{"formula": "shorted FeCAP made of (001)-oriented Pca21 Hf0.5Zr0.5O2 and Mo(110) electrodes", "case": "8 cation planes thick, ordered alloy, bcc Mo strained to fit the film, abrupt single-domain model, polarization counted from cubic fluorite, with 1/2 O removed for each outermost cation at its top interface, at the top electrode", "xc": "RPBE on r²SCAN+rVV10 geometries", "remark": "the same calculation in r2SCAN+rVV10 missed its lab check; includes any change in the interface's bonding", "n-type SBH difference between polarization states (away from minus toward the electrode) [eV]": 0.47}